* O-vacancy defect in a-In-Ga-Zn-O of metal composition In:Ga:Zn = 1:3:2 (atomic), 168-atom cell, configuration 8: HISS (remark: a learned potential made the glass; not checked against measurements) transition level below conduction band (+2/0, between each charge's most stable site) 0.20 eV